DFT results

Σ53 (720)[001] symmetric tilt grain boundary in fcc Ir by r²SCAN + Landauer transport (remark: this method missed its lab check; may not be converged) => AR 0.808 fΩ m², average probability of electron reflection 62.2 %, conductance per area from the Landauer formula 0.7701 ×10¹⁵ S/m²